a-SiO2 with a surface OH coverage of 4.1 per nm², reaction [CH3O3S]* + HfCl4 → Cl* + [CH3O3S]HfCl3 at a full inhibitor layer of methanesulfonic acid (bound by MeSO3H + OH* → CH3SO3* + H2O; 3.4 per nm²), less one molecule per cell,, 1.45 nm² cell by ωB97M-V//r2SCAN+rVV10 (remark: not checked against measurements; one patch of a glass that a learned potential made; the separated products may be too high; the slab has a lower form) => reaction energy between isolated reactants and isolated products 0.26 eV
the reaction Ru(chd)(CO)3* + O* → Ru(chd)(CO)2* + CO2* on Ru(0001), chd: 1,3-cyclohexadiene by r2SCAN+rVV10//rev-vdW-DF2 (remark: this method puts whole depositions too far uphill) => ΔE of reaction with adsorbates at infinite separation 0.96 eV
H-terminated Si(001)-(2×1), reaction C (second layer) + Si (top layer) → C (top layer) + Si (second layer) (direct exchange between the top two layers; the two bonded atoms swap places directly, with no adatom or vacancy to help), 2.36 nm² cell by r2SCAN+rVV10 (remark: not checked against measurements) => reaction energy (ΔE_rxn) -0.45 eV
the reaction SiF3CH3* → CH3* + SiF3* on Si-terminated NbSi2(10-12) by RPBE//rev-vdW-DF2 (remark: not checked against measurements) => ΔE of reaction with adsorbates at infinite separation 0.05 eV
SiHOC(CF3)(CHC(CF3)(O))* → hfac* + SiH* on Ir(211), hfac: hexafluoroacetylacetonate by r2SCAN+rVV10//rev-vdW-DF2 (remark: not checked against measurements) => ΔE of reaction with adsorbates at infinite separation -0.52 eV
CH3NH2(ads) → CH3NH(ads) + H(ads) on CoSi2(110) with mixed Co/Si termination by RPBE//rev-vdW-DF2 (remark: not checked against measurements) => ΔE of reaction with adsorbates at infinite separation -0.13 eV
amorphous phase of ZrO2, reaction Zr-O + HCl → Zr-Cl + H-O of one molecule with one Zr-O bond, lowest found in a search over such bonds by r2SCAN on r2SCAN+rVV10 geometries (remark: the same calculation in r2SCAN+rVV10 missed its lab check on reaction energies; a learned potential made the glass; the search is unsure in glasses with a metal; includes a lasting rearrangement of the glass) => overall reaction energy from the free gas molecule and guest-free glass to the product (negative if downhill) -0.30 eV
the reaction MoOBr2* → MoOBr* + Br* on Mo(111) by optB88-vdW//rev-vdW-DF2 (remark: this method puts whole depositions too far uphill) => ΔE of reaction with adsorbates at infinite separation -0.29 eV
a-Al2O3 with a surface OH coverage of 7.2 per nm², reaction O-H* + Ru(tmm)(CO)3 → O-Ru(CO)3(tmm·H)* (Ru(tmm)(CO)3 = tricarbonyl(trimethylenemethane)ruthenium) at a full inhibitor layer of acetylacetone (enol) (bound by Hacac + OH* → C5H7O2* + H2O; 3.6 per nm²), 1.11 nm² cell by ωB97M-V//r2SCAN+rVV10 (remark: not checked against measurements; a surface atom is drawn up, over an unknown barrier; one patch of a glass that a learned potential made; the slab has a lower form) => reaction energy from the separated reactants to the adsorbed products 1.53 eV
reaction CHC* → CH* + C* on Al/Sc-terminated Al3Sc(111) precovered with 13.8 N per nm², 1.16 nm² cell by optB88-vdW//rev-vdW-DF2 (remark: not checked against measurements; the surface itself rearranges; the layer rearranges into a lower form than its reference; the layer rearranges into a higher form than its reference, and a lower one may exist; an adsorbed state may be short-lived; an adsorbed atom has sunk below the surface; the layer has a lower arrangement that the search missed; the layer is metastable) => ΔE of reaction with adsorbates at infinite separation 0.34 eV
SiF2I2(ads) → SiF2I(ads) + I(ads) on Si-terminated C54-phase TiSi2(111) by r2SCAN+rVV10//rev-vdW-DF2 (remark: not checked against measurements) => ΔE of reaction with adsorbates at infinite separation -1.03 eV
SiClF3(ads) → SiF3(ads) + Cl(ads) on CoSi(100) with mixed Co/Si termination by r2SCAN+rVV10//rev-vdW-DF2 (remark: not checked against measurements; the slab's lower magnetic state isn't used) => ΔE of reaction with adsorbates at infinite separation -1.00 eV
the reaction CH3C(O)2CHC(CH2)O* + O* → CH3C(O)2CC(CH2)O* + OH* on Rh(211) by RPBE//rev-vdW-DF2 (remark: not checked against measurements) => ΔE of reaction with adsorbates at infinite separation -0.13 eV
the reaction CH3CH(CH)NC(CH3)NCH(CH3)CH3* → CH3CH(CH3)NC(CH3)N* + CH3CHCH* on Al/Co-terminated CoAl(110) by optB88-vdW//rev-vdW-DF2 (remark: not checked against measurements; the program warned about an electronic state) => ΔE of reaction with adsorbates at infinite separation -0.66 eV
amorphous phase of La2Si2O7, reaction Si-O + H2O → Si-OH + H-O of one molecule with one Si-O bond, at one 1.62 Å bond picked for a low product, with the attacked Si bonded to 4 O, and the leaving O to 1 Si and 2 La at angles of 100° and 145° to the bond by rev-vdW-DF2 on r2SCAN+rVV10 geometries (remark: the same calculation in r2SCAN+rVV10 missed its lab check on reaction energies; a learned potential made the glass; other bonds change too; the search is unsure in glasses with a metal) => overall reaction energy from the free gas molecule and guest-free glass to the product (negative if downhill) -1.16 eV
amorphous phase of MgSiO3, reaction Si-O + H2O → Si-OH + H-O of one molecule with one Si-O bond, at one 1.62 Å bond picked as typical, with the attacked Si bonded to 4 O, and the leaving O to 2 Si at an angle of 122° to the bond by PBE0-D3(BJ) on r2SCAN+rVV10 geometries (remark: the same calculation in r2SCAN+rVV10 missed its lab check on reaction energies; a learned potential made the glass; other bonds change too; the search is unsure in glasses with a metal; the attacked bond doesn't fully break) => overall reaction energy from the free gas molecule and guest-free glass to the product (negative if downhill) 0.79 eV
the reaction chd* → cyclo[CH2CHCHCHCHCH]* + H* on Si-terminated Mo3Si(110), chd: 1,3-cyclohexadiene by rev-vdW-DF2 (remark: not checked against measurements) => ΔE of reaction with adsorbates at infinite separation 0.13 eV
clean GaSb (110), reaction Al (adatom) + Ga (top layer) → Al (top layer) + Ga (adatom) (an adatom's exchange into the top layer), 1.58 nm² cell by rev-vdW-DF2//r2SCAN+rVV10 (remark: not checked against measurements) => reaction energy (ΔE_rxn) -0.37 eV
decomposition of surface-bound CH3CH to surface-bound CH2CH and hydrogen adatom on Ni(111) by rev-vdW-DF2 (remark: not checked against measurements) => ΔE of reaction with adsorbates at infinite separation -0.06 eV
amorphous phase of TiO2, reaction Ti-O + H2O → Ti-OH + H-O of one molecule with one Ti-O bond, at one 2.02 Å bond picked as typical, with the attacked Ti bonded to 6 O, and the leaving O to 3 Ti at angles of 101° and 138° to the bond by rev-vdW-DF2 on r2SCAN+rVV10 geometries (remark: the same calculation in r2SCAN+rVV10 missed its lab check on reaction energies; a learned potential made the glass; other bonds change too; the search is unsure in glasses with a metal; the attacked bond doesn't fully break) => overall reaction energy from the free gas molecule and guest-free glass to the product (negative if downhill) 0.81 eV
reaction SiCl2OCH(CH2N(CH3)2)(CH3)* → dmap* + SiCl2* on Ni/Si-terminated NiSi(010) (axes b < a < c), dmap: 1-dimethylamino-2-propoxide by rev-vdW-DF2 (remark: not checked against measurements; the surface itself rearranges) => ΔE of reaction with adsorbates at infinite separation -0.24 eV
β-Si3N4(0001) passivated by 6.0 NH2 and 6.0 NH per nm², etch step (*N)2(*NH)SiF + COF2(g) → (*N)2SiF2 + *NH(COF) (COF2 breaking the Si-N back bond (to *NH)), 1.50 nm² cell by HSE06-D3(BJ)//r2SCAN+rVV10 (remark: not checked against measurements; other bonds change too) => reaction energy relative to the separated reactants, at the most favorable site found 0.80 eV
H/Ge(110), reaction H* + H* → H2(g) (recombinative desorption) at two bonded surface atoms (Ge-H and Sn-H), 1.36 nm² cell by HSE06-D3(BJ)//r2SCAN+rVV10 with a ωB97M-V cluster correction (remark: not checked against measurements; the surface rearranged as it relaxed) => reaction energy to the separated products 1.14 eV, reaction energy to the adsorbed products, before desorption 1.06 eV, desorption energy E_des (gaseous product) 0.08 eV
elementary step CH3CHCH* + * → CH3CCH* + H* on Al3Ti(110) with Al termination by optB88-vdW//rev-vdW-DF2 (remark: not checked against measurements) => ΔE of reaction with adsorbates at infinite separation 0.01 eV